Calculated properties

r²SCAN run on monoclinic ZrCo3Ge2 in C2/m, no. 12 finished: shortest Co–Ge bond length = 2.26 Å, shortest Zr–Co bond length = 2.80 Å, shortest Zr–Ge bond length = 2.82 Å
r2SCAN+U shifted to the HSE06 gap run on orthorhombic ZnNiCoO(PO4)2 in Pnma, no. 62 finished: na(589 nm) = 2.61, index of refraction along b at a wavelength of 589 nm = 3.56, refractive index along the c axis at 589 nm = 2.63
r2SCAN+rVV10 run on BaB2S4 in R-3c finished: density of states effective mass for electrons = 3.3 m0, CB effective density of states at 300 K = 1.5e+20 per cm³, gap to the next-higher conduction band = 0.00 eV, valence-band hole effective mass = 1.7 m0, effective hole mass for density of states calculations = 5.2 m0, effective density of states for holes at T = 300 K = 3e+20 per cm³
r²SCAN run on orthorhombic Y3IrPt2In2Sn in Amm2, no. 38 finished: bulk elastic modulus = 115 GPa
r2SCAN+rVV10 run on monoclinic RbKHfS3 in C2/c, no. 15 finished: mean atoms-in-molecules (AIM) basin volume for Rb = 31.0 Å^3, mean atoms-in-molecules (AIM) basin volume for K = 21.4 Å^3, mean atoms-in-molecules (AIM) basin volume for Hf = 13.8 Å^3, mean atoms-in-molecules (AIM) basin volume for S = 37.0 Å^3
HSE06 run on Ba8As3PCl4 in R-3m finished: calculated band gap including spin-orbit coupling = 1.68 eV
HSE06 run on monoclinic Sr2CaSnTe4 in P2/m, no. 10 finished: calculated band gap = 2.27 eV
r2SCAN+U run on orthorhombic Cr3Ta8O24 in Pmm2, no. 25 finished: shortest Ta–O bond length = 1.81 Å, shortest Cr–O bond length = 1.91 Å
r2SCAN+rVV10 run on orthorhombic LiInCl2 in Ima2, no. 46 finished: electric field gradient Vzz at Li = 0.042 ×10²¹ V/m², Li quadrupolar asymmetry parameter ηQ = 0.51, Li quadrupolar coupling magnitude = 0.041 MHz, highest-frequency Li NQR line = 0.021 MHz, electric field gradient Vzz at In = -7.36 ×10²¹ V/m², In quadrupolar asymmetry parameter ηQ = 0.61
r²SCAN run on tetragonal Zr2TiPt9 in P4/mmm, no. 123 finished: density of states at the Fermi energy including spin-orbit interaction = 0.15 per eV per atom, SOC-corrected cohesive energy = 6.19 eV per atom
r2SCAN+rVV10 run on cubic Nd3Au3Bi4 in I-43d, no. 220 finished: bulk-to-shear modulus ratio = 1.96, longitudinal sound velocity = 3.37 km s⁻¹, sound velocity vT (shear mode) = 1.86 km s⁻¹, mean sound speed = 2.07 km s⁻¹, Debye temp. = 206 K, κ_min = 0.44 W/(m·K)
r²SCAN run on tetragonal ScNiBC in P4/nmm, no. 129 finished: DOS-weighted average of E − EF over occupied C 2p states = -2.99 eV
r²SCAN run on Mn2Pd3Ge in C2/m finished: magnetization M = 0.00 μB per atom
r2SCAN+rVV10 run on Rb3CuSe2 in R-3c finished: elastic tensor component C11 = 26.7 GPa, elastic tensor component C12 = 14.8 GPa, elastic tensor component C13 = 13.0 GPa, elastic tensor component C33 = 32.5 GPa, elastic tensor component C44 = 4.4 GPa, elastic tensor component C14 = -0.2 GPa
r²SCAN run on tetragonal MnRh5Pd2 in I4/mmm, no. 139 finished: largest sphere-integrated spin magnetic moment = 3.63 Bohr magnetons
r²SCAN run on monoclinic Ga3Al7 in C2/m, no. 12 finished: volume-normalized absorption cross section of a small nanosphere in water (400–700 nm) = 2.1 μm²/μm³, volume-normalized absorption cross section of a small nanosphere in water (700–1350 nm) = 0.81 μm²/μm³